First-principles data

* Pd₅AgSn₃ (space group P6₃/mcm), (112̄0) face, 7.9 Å thick: DFT-r2SCAN surface energy per unit area 1.16 J m-2
* Ca2Pd2Bi (space group P4/mbm), (100) surface, 11.6 Å film: LDA (VWN) (remark: doubtful: it includes the strain energy of another functional's geometry) surface energy per unit area 0.97 J m-2
* Y₂Ge₃ (space group Immm), (001) face, 12.5 Å thick: DFT-HSE06 (remark: doubtful: it includes the strain energy of another functional's geometry) surface energy per unit area 1.83 J m-2
* Y₂Zr₂N₃ (space group C2/m), (001) face, 16.6 Å thick: LDA (VWN) (remark: doubtful: it includes the strain energy of another functional's geometry) surface energy per unit area 1.94 J m-2
* NiCuAl₂ (space group Fm3̄m), (110) face, 4.1 Å thick: DFT-HSE06 (remark: doubtful: it includes the strain energy of another functional's geometry) surface energy per unit area 1.40 J m-2
* Rb₂VCl₃F (space group Immm), (100) face, 10.5 Å thick: DFT-r2SCAN (remark: not the ground state) surface energy per unit area 0.34 J m-2
* MoAs2 (space group C2/m), (010) surface, 9.8 Å film: DFT-r2SCAN surface energy per unit area 1.47 J m-2
* TaNb₂Mo₅ (space group I4/mmm), (100) face, 9.0 Å thick: HSE12s (remark: doubtful: it includes the strain energy of another functional's geometry) surface energy per unit area 3.05 J m-2